With r²SCAN+rVV10, we obtain for orthorhombic BaCeCuS3 (space group No. 63) an a-axis electron effective mass of 0.45 m₀, an effective electron mass in the b direction of 0.80 m₀ and a c-axis electron effective mass of 1.1 m₀.

Calculations on Ir5Ga4Al (space group P4/mmm) with r2SCAN meta-GGA yield an Im ε_inter at ħω = 3 eV of 13 and an Im ε_inter at ħω = 5 eV of 7.4.

Calculations on monoclinic C11H16N4O5 (space group No. 4) with r²SCAN+rVV10 yield an a-axis hole effective mass of 1.4 m₀.

Calculations on BaSr4Cu2N4 (space group P4/ncc) with r2SCAN meta-GGA yield a calculated band gap of 0.07 eV.

With r2SCAN meta-GGA, we obtain for CaTaGe3 (space group P63/mmc) an Im ε_inter at ħω = 0.5 eV of 20, an Im ε_inter at ħω = 0.75 eV of 29, an Im ε_inter at ħω = 1 eV of 30, an Im ε_inter at ħω = 1.25 eV of 20, an Im ε_inter at ħω = 1.5 eV of 23 and an Im ε_inter at ħω = 2 eV of 21.

With r²SCAN+rVV10, we obtain for triclinic C14H18N4O3 (space group No. 2) an average volume per atom of 8.9 Å3/atom.

With r2SCAN meta-GGA, we obtain for hexagonal Mg3HfZr (space group No. 186) a real part of the relative permittivity at 633 nm of -11 and an imaginary permittivity ε″ at 633 nm of 20.

With r²SCAN+U, we obtain for NaCoZr2F11 (space group C2/m) a mass per unit volume of 3.68 g/cm³.